Mn₅Co₄Au₄Sn (#65) was studied in r2SCAN meta-GGA, where its B0 equals 146 GPa.